Simulation summary

| Crystal | System | Functional | Quadrupole coupling eQVzz/h of ⁶⁹Ga [MHz] | Net spin on the atom (in its Voronoi cell) [electrons] |
|---|---|---|---|---|
| wurtzite gallium(III) nitride | complex formed by a Ca atom occupying a Ga lattice site and the N vacancy, charge +1, spin 1/2, about Cs symmetry, nucleus: Ga with 4 N at 1.93 to 2.03 Å, 6.27 Å from the atom with the most spin | PBEsol on HSE06 geometries | 19.5 | 0.003 |